r²SCAN predicts that LiBi2RuO6 (lithium bismuth ruthenium oxide) [P2_1/c] has a formation energy of -1.39 eV atom⁻¹.
r²SCAN predicts that Zr2Rh5Sn intermetallic [Pbam] has a formation energy of -0.89 eV atom⁻¹.
r²SCAN+U predicts that Fe2TiO5 (ferric titanate) [P1] has a formation energy of -2.28 eV atom⁻¹. When Fe2TiO5 (pseudobrookite, Cmcm) is measured, the formation enthalpy is -1753.5 kJ/mol (298 K).
r²SCAN+rVV10 predicts that Ba4SiBr4 [C2/m] has a formation energy of -1.86 eV atom⁻¹.
r²SCAN gives Ti2Au3Zn3 intermetallic [R3m] a formation energy of -0.33 eV atom⁻¹.
r²SCAN predicts that CrMn2Zn intermetallic [P4/mmm] has a formation energy of -0.06 eV atom⁻¹.
r²SCAN+rVV10 predicts that Mg3(AsO4)2·8H2O [C2/m] has a formation energy of -1.52 eV atom⁻¹.
r²SCAN predicts that Cs2ThU3O12 [R-3m] has a formation energy of -3.26 eV atom⁻¹.
r²SCAN+rVV10 predicts that RbLuHgS3 [Cmcm] has a formation energy of -1.45 eV atom⁻¹.
r²SCAN+rVV10 predicts that AgBi2 intermetallic [C2/m] has a formation energy of 0.13 eV atom⁻¹.
r²SCAN predicts that Rb2KMg3H9 [R-3m] has a formation energy of -0.33 eV atom⁻¹.
r²SCAN gives TaWMo intermetallic [I4mm] a formation energy of -0.15 eV atom⁻¹.
r²SCAN gives Y4Rh2InGe4 (yttrium rhodium indium germanide) [C2/m] a formation energy of -0.97 eV atom⁻¹.
r²SCAN predicts that Y2PtGe [P21/m] has a formation energy of -1.20 eV atom⁻¹.
r²SCAN gives MgTaCoRu [F-43m] a formation energy of -0.24 eV atom⁻¹.
r²SCAN gives TiNb3Se6 [P6322] a formation energy of -1.16 eV atom⁻¹.